First-principles data

At the HSE level, spinel zinc rhodium oxide shows a calculated band gap of 2.92 eV. Measurements on it find a band gap of 2.1 eV (normal spinel, approximate value, ligand-field gap).
According to r2SCAN+rVV10, NiIn8Ga7Sb16 (space group Fmm2) has a calculated band gap of 0.00 eV.